Simulation summary

Formula  Symmetry  Functional  Distance to the next valence band [eV]
C8H17NSSi  P-1  r²SCAN+rVV10  0.03
NaTlWS4  P21/m  r²SCAN+rVV10  0.00